DFT results

Task: estimate the AM05 result for Tl3WO3F3 [R3] (at 2 GPa).
Answer: computed VBM–CBM gap 3.20 eV

Task: estimate the hybrid DFT (HSE06) result for Zn4S2SeTe [Pm] (-1.6% biaxial strain in the (001) plane).
Answer: computed VBM–CBM gap 1.61 eV